DFT results

| formula | symmetry | system | theory | remark | result | experimental value |
|---|---|---|---|---|---|---|
| K2ReI6 | Fm-3m | - | r²SCAN | doubtful: it includes the strain energy of another functional's geometry | formation energy -0.95 eV per atom | - |
| tetragonal copper cadmium titanium sulfide (Cu₂CdTiS₄) | I-42m | (100)-oriented surface, 13.6 Å film | HSE06+D3(BJ) | - | calculated smallest direct gap 1.521 eV | - |
| monoclinic Ga₃AlAs₃Sb | Pm | germanium on the aluminum site (GeAl), 1 in 4 | r²SCAN | - | lattice constant a 7.141 Å; lattice constant b 4.116 Å; lattice constant c 7.093 Å; mean distance from the doped site to its 4 nearest neighbours 2.546 Å; change in volume per atom 1.029 % | - |
| chalcopyrite CuGaSe₂(110) surface | - | 7.9 Å film | PBEsol | - | calculated smallest direct gap 1.111 eV | bulk CuGaSe2 (I-42d): band gap 1.68 eV (bulk) |
| InAl5N6 | R3 | neutral Al vacancy (site 2 of 3), 24-atom cell, from the pure elements | PET-OMat-S (machine-learned potential) | - | formation energy 9.27 eV | - |
| MoP | P-6m2 | (11-20) surface, 4.9 Å film | PBEsol | doubtful | density of states within about 0.2 eV of the Fermi level 0.396 states/eV per atom | - |
| GaSb-I(110) surface | - | 4.4 Å film | revPBE | doubtful: it includes the strain energy of another functional's geometry | surface energy 0.28 J/m² | - |
| monoclinic AsPS₃ | P2₁/c | freestanding sheet, 4 layers | PBE+D3(BJ) | - | mean distance to the nearest neighbour 2.169 Å; height between the outermost atoms 17.01 Å; mean spacing of the layers 4.716 Å | - |